DFT results

A neutral Pt monovacancy (site 4 of 7) in monoclinic Pt₇PdGe₂Si₆ in Pm (32-atom cell) was studied in HSE06 hybrid DFT, where its average DOS within approximately ±0.4 eV of the Fermi level equals 0.211 states/eV per atom.
A neutral Te monovacancy in rhombohedral Sc₂TeS in R3m (28-atom cell) was studied in DFT-LDA (remark: doubtful: the average over energy may be far from the value at the Fermi level itself, and can even change the other way), where its average DOS within approximately ±0.4 eV of the Fermi level equals 0.515 states/eV per atom.
orthorhombic Ba₆Cu₃AlGa₂₀ in C222 was studied in N12 (remark: doubtful), where its average DOS within approximately ±0.4 eV of the Fermi level equals 0.356 states/eV per atom.
hexagonal YRh₃B₂ in P6/mmm was studied in r²SCAN+SOC, where its average DOS within approximately ±0.4 eV of the Fermi level equals 0.358 states/eV per atom.